DFT results

[HISS + one-dimensional multiphonon theory with HSE06 coupling] monoclinic HfO₂ in P2₁/c, No. 14, interstitial gold atom (Auᵢ), net spin 0 μB at charge +3 and 1 μB at charge +2 (remark: one charge is never the lowest (negative U); the host also self-traps holes; the repulsion is overstated; such values missed their lab check badly, and real capture can be far faster): direct multiphonon capture cross-section at 300 K (hole capture at charge +2) = 8.5e-24 cm²